* VS2H [R3m], +3% uniaxial strain along [1-100], other dimensions held: HSE06+D3 average distance from each atom to its closest neighbor 2.080 angstrom, minimum distance from V to its nearest neighbors 1.796 angstrom, first-shell V bond distance (max.) 1.840 angstrom
* La2YBiTe2 [Imm2], +2.4% uniaxial strain along [001], other dimensions held: r²SCAN average distance from each atom to its closest neighbor 3.200 angstrom, minimum distance from Te to its nearest neighbors 3.183 angstrom, first-shell Te bond distance (max.) 3.336 angstrom
* VTi₃S₄Te₄ [P3m1], with the lattice vectors of VSn₃S₄Te₄: r²SCAN+rVV10 average distance from each atom to its closest neighbor 2.599 angstrom, mean distance d_avg of the 6 nearest atoms from the Ti site 2.596 angstrom
* ordered In₀.₂Ga₀.₈P₀.₆Sb₀.₄ [Imm2], with the lattice vectors of InGa₄As₃Sb₂: r²SCAN average distance from each atom to its closest neighbor 2.528 angstrom, mean distance d_avg of the 4 nearest atoms from the P site 2.503 angstrom
* ScOs₂ [Fd-3m], with the lattice vectors of NpOs₂: GGA-PBEsol average distance from each atom to its closest neighbor 2.782 angstrom, mean distance d_avg of the 16 nearest atoms from the Sc site 3.119 angstrom
* ordered CsZnSb₀.₅P₀.₅ [P-6m2], with the lattice vectors of Cs₂Zn₂AsP: r²SCAN average distance from each atom to its closest neighbor 2.844 angstrom, mean distance d_avg of the 3 nearest atoms from the Sb site 2.410 angstrom
* Rb₂SeBr₆ [Fm-3m], with the lattice vectors of Rb₂SeCl₆: HSE average distance from each atom to its closest neighbor 2.774 angstrom, avg. 1NN shell distance (Br site) 2.536 angstrom
* Mo₃Ir₂NiSi₃ [P3m1], with the lattice vectors of Mo₃Co₂NiSi₃: r²SCAN average distance from each atom to its closest neighbor 2.347 angstrom, mean distance d_avg of the 8 nearest atoms from the Ir site 2.468 angstrom